Computed values

When monoclinic KLaGeSe4 (P21, #4) is calculated with r2SCAN+rVV10 and r2SCAN (remark: signs depend on the cell's orientation), the e14 is 0.01 C m⁻², the e16 is -0.01 C m⁻², the e21 is 0.14 C m⁻², the e22 is 0.57 C m⁻², the e23 is -0.08 C m⁻² and the e25 is 0.00 C m⁻².
When cubic gallium aluminum antimonide (Ga3AlSb4) (P-43m, #215) is calculated with r2SCAN+rVV10 and r2SCAN (remark: signs depend on the cell's orientation), the e14 is -0.18 C m⁻².
When monoclinic cadmium zinc telluride (CdZnTe2) (Cm, #8) is calculated with r2SCAN+rVV10 and r2SCAN (remark: signs depend on the cell's orientation), the e11 is 0.02 C m⁻², the e12 is 0.05 C m⁻², the e13 is 0.03 C m⁻², the e15 is -0.04 C m⁻², the e24 is 0.03 C m⁻² and the e26 is 0.04 C m⁻².
We ran r²SCAN on cubic HfOSe (P213, #198) (remark: signs depend on the cell's orientation) and found that its e14 is -0.39 C m⁻².
When monoclinic Y2Ag2Se3S (Cm, #8) is calculated with r²SCAN (remark: signs depend on the cell's orientation), the e11 is 0.14 C m⁻², the e12 is -0.03 C m⁻², the e13 is -0.02 C m⁻², the e15 is -0.10 C m⁻², the e24 is 0.01 C m⁻² and the e26 is -0.06 C m⁻².
When tetragonal magnesium beryllium selenide (MgBeSe2) (I-42d, #122) is calculated with r²SCAN (remark: signs depend on the cell's orientation), the e14 is 0.04 C m⁻² and the e36 is 0.17 C m⁻².
When Sr2Ag2TeSeF2 (P4mm) is calculated with r²SCAN (remark: signs depend on the cell's orientation), the e15 is -0.02 C m⁻², the e31 is -0.03 C m⁻² and the e33 is 0.03 C m⁻².
We ran r2SCAN and HSE06 on tetragonal platinum vanadium oxide (PtVO4) (I41md, #109) (remark: signs depend on the cell's orientation) and found that its e15 is 0.11 C m⁻², its e31 is -0.32 C m⁻² and its e33 is 0.58 C m⁻².
We ran r2SCAN+rVV10 and r2SCAN on tetragonal silver tantalum vanadium sulfide (Ag6TaVS8) (P-4m2, #115) (remark: signs depend on the cell's orientation) and found that its e15 is -0.04 C m⁻² and its e31 is -0.04 C m⁻².
When InAl4Sb5 (Imm2) is calculated with r2SCAN+rVV10 and r2SCAN (remark: signs depend on the cell's orientation), the e15 is 0.09 C m⁻², the e24 is -0.07 C m⁻², the e31 is 0.08 C m⁻², the e32 is -0.09 C m⁻² and the e33 is 0.00 C m⁻².
When orthorhombic silver vanadium sulfide (Ag3VS4) (Pmn21, #31) is calculated with r²SCAN (remark: signs depend on the cell's orientation), the e15 is 0.14 C m⁻², the e24 is 0.23 C m⁻², the e31 is 0.30 C m⁻², the e32 is 0.28 C m⁻² and the e33 is -0.36 C m⁻².
We ran r²SCAN on monoclinic CuAlTeS (Cc, #9) (remark: signs depend on the cell's orientation) and found that its e11 is -0.15 C m⁻², its e12 is 0.00 C m⁻², its e13 is 0.02 C m⁻², its e15 is -0.04 C m⁻², its e24 is 0.05 C m⁻² and its e26 is -0.01 C m⁻².